| Compound | Space group | Functional | Computed E_gap [eV] |
|---|---|---|---|
| Ag2IrCu21 | P2/m | HISS | 0.00 |
| ZrTiCuAu3 | Imm2 | PBEsol+DMFT | 0.00 |
| In2Al2PAs3 | P-4m2 | GW (G0W0 from HSE06) | 1.89 |
| ZrFe3B2 | P6/mmm | PBEsol+SOC | 0.00 |